compound; space group; case; functional; remark; result
amorphous Ga-Zn-O with Ga:Zn = 5:1; -; "O atom (bonded to 3 Ga; 3.30 Å from the defect) at interstitial H (charge +1; as a hydroxyl; nearest metals Ga at 2.3 Å, Ga at 2.4 Å, Ga at 2.6 Å, Zn at 2.6 Å and Ga at 3.1 Å)"; HSE06 on r2SCAN geometries; "such values missed their lab check; a learned potential made the glass"; ¹⁷O QCC (C_Q) 5.84 MHz
InAl7N8; Cm; Sr on Al's site, an ordered alloy, on the 2a site with 4 N neighbours at a mean 1.91 Å; DFT-HSE06; "the host's gap may be too narrow; not checked against measurements"; "(+1/0) CTL above the VBM 0.50 eV; (+1/0) CTL below the CBM 4.04 eV; (0/-1) CTL above the VBM 1.09 eV; (0/-1) CTL below the CBM 3.45 eV"
amorphous phase of In-Ga-Zn-O with 3:2:1 cation stoichiometry; -; "O atom (bonded to 2 In and 1 Ga; 3.49 Å from the defect) at interstitial H (charge +1; as a hydroxyl; nearest metals Ga at 2.5 Å, In at 2.6 Å, In at 2.7 Å, In at 2.8 Å and In at 2.8 Å)"; DFT-r2SCAN; "such values missed their lab check; a learned potential made the glass"; "¹⁷O QCC (C_Q) 4.73 MHz; η (EFG) 0.72"
OsAl; Pm3̄m; Iᵢ migration, I on the Al sublattice in equilibrium, displaced Al ejected, ambient 1 bar HI plus 1 bar H₂, dilute-limit, compound formation neglected; r2SCAN+rVV10 + harmonic transition-state theory on rescaled r2SCAN geometries and vibrations; "not checked against measurements; the lowest interstitial has a host atom off its site, which may take a high barrier to reach; the small cell strains the interstitial, raising its energy; the small cell strains the saddle, raising its energy; one saddle of the network is mostly a move of host atoms, with an assumed prefactor; reaching this path from the most stable site may cost more"; "log10 permeability in atoms/(m·s) at 100 °C -139.5; log10 permeability in atoms/(m·s) at 400 °C -70.0; log10 permeability in atoms/(m·s) at 800 °C -37.7"
AlH(CH3)Cl adsorbed on Al-terminated Ni2Al3(10-11); -; -; r2SCAN+rVV10//rev-vdW-DF2; the same calculation in rev-vdW-DF2 missed its lab check on binding energies; "adsorption free energy in the harmonic approximation at 200 °C and 10 Pa -1.10 eV; adsorption free energy in the harmonic approximation at 300 °C and 10 Pa -0.83 eV; adsorption free energy in the harmonic approximation at 400 °C and 10 Pa -0.56 eV"
gas-phase ion-pair formation e⁻ + ScH(iPr)2 → ScH(iPr)⁺ + iPr⁻ + e⁻; -; -; ωB97M-V//ωB97X-D3(BJ); not checked against measurements; E_th (thermochemical, 0 K) 8.56 eV
single Cl adatom on a free-standing 2H-WS₂ monolayer biaxially strained by −2% (compressive); -; -; DFT-HSE06; not checked against measurements; formation energy of the neutral defect relative to gas-phase Cl₂ 0.81 eV
bare Mo(110) surface; -; "band of the bend of NH bonded to C and two Mo (mixed with the bend of CH bonded to two C and two Mo; the highest in wavenumber of 3 such; one mode per cell) at the reacting site after the step aniline → NHPh* + H* (aniline dissociates at a bond to H), lateral cell size 1.1 nm²"; rev-vdW-DF2; "such values missed their lab check in r2SCAN+rVV10; the product may have lower forms"; ω_harm 1130 cm^-1
Sn at the Σ5 symmetric tilt grain boundary on the (310) plane with [001] tilt axis in fcc Au; -; Au substitutional site, 1.3 Å off the boundary plane, 1 solute/0.54 nm²; DFT-r2SCAN; this method missed its lab check; segregation energy ΔE_seg from a bulk Au substitutional site (negative if bound) -0.59 eV
amorphous SiOCN containing 11 atomic percent hydrogen (modeled as Si₄₀O₄₀N₁₈C₁₀H₁₄); -; reaction Si-O + HCl → Si-Cl + H-O of one molecule with one Si-O bond, representative scissile bond of 1.62 Å, attacked Si center bearing 3 O and 1 N, departing O 2-fold coordinated by Si with a bond angle of 120°; r2SCAN+rVV10; "barely checked against measurements; the glass is a bond-switching model; probably about 0.2 eV too low, to judge by coupled cluster on molecules; the attacked bond doesn't fully break; a higher saddle may lie on the way"; "transition state energy E_TS (referenced to the free gas and pristine glass) 1.80 eV; transition-state energy above the molecule's lowest state beside the bond 2.01 eV"
monoclinic ZrO₂; -; Si_Zr-La_Zr complex, charge 0, spin 1/2, about C1 symmetry, nucleus: Zr with 7 O at 2.06 to 2.28 Å, 2.19 Å from the atom with the most spin; DFT-HSE06; "a lower, rearranged state exists; the isotropic part is numerically unsure by about 3 MHz; the isotropic part lacks core polarization"; "smallest-magnitude principal value of the ⁹¹Zr hyperfine tensor 4.18 MHz; A(⁹¹Zr) principal value (middle in magnitude) 7.93 MHz; largest-magnitude principal value of the ⁹¹Zr hyperfine tensor 9.02 MHz"
m-HfO₂; -; Hᵢ-W_Hf complex, charge 0, C1 symmetry, atom: the defect's H, with 1 W and 1 Hf as neighbours; DFT-r2SCAN; -; bond angle θ(W-H-Hf) 102 °